formula	case	theory	shortest adsorbate–surface S–Cu distance (S of the adsorbate, Cu of the surface) [Å]	net Bader charge on the adsorbed molecule [e]
bare Cu(111)	ethanethiol adsorbed, 0.88 nm² cell	r2SCAN+rVV10	2.34	0.08